V_O with 2 added H near the a-HfO2/a-InGaZn4O7 interface, at a depth of 0.6 Å in amorphous InGaZn4O7 from interface 1 / HSE06 (remark: one site in one model; the passivant doesn't stay bonded at the defect) / total spin moment in charge state +4: 0.00 Bohr magnetons